Computed values

We ran r²SCAN on the (001) face of monoclinic Cr8NiCd3S16 (No. 9) (remark: may be polar) and found that its surface energy per unit area is 1.0 J m⁻².
We ran r²SCAN on the (211) face of cubic CoMnAs (No. 216) and found that its surface energy per unit area is 1.7 J m⁻².
We ran r²SCAN on the (110) face of cubic CuLaO3 and found that its surface energy per unit area is 1.2 J m⁻².
We ran r²SCAN on the (001) face of tetragonal Au2V5Nb (No. 115) and found that its surface energy per unit area is 2.3 J m⁻².
We ran r²SCAN on the (101) face of orthorhombic MoNaKO4 (No. 62) and found that its surface energy per unit area is 0.3 J m⁻².
We ran r²SCAN on the (001) face of tetragonal MoVNaKO6 (No. 129) and found that its surface energy per unit area is 0.6 J m⁻².
We ran r2SCAN+U on the (001) surface of NiMn2O4 (P4122) and found that its surface energy per unit area is 1.4 J m⁻².
When the (103) face of tetragonal Al4Ir3Mn4 (No. 123) is calculated with r²SCAN, the surface energy per unit area is 2.1 J m⁻².
We ran r2SCAN+U on the (0001) face of trigonal GaSc2Fe3O9 (No. 165) (remark: may be polar) and found that its surface energy per unit area is 1.4 J m⁻².
We ran r²SCAN on the (111) face of cubic Fe3CrV2Si2 (No. 224) and found that its surface energy per unit area is 2.7 J m⁻².
When the (0001) face of rhombohedral Mg2NF (No. 166) is calculated with r²SCAN (remark: may be polar), the surface energy per unit area is 1.3 J m⁻².
When the (10-1) face of monoclinic SnTl4S4 (No. 10) is calculated with r2SCAN+rVV10, the surface energy per unit area is 0.2 J m⁻².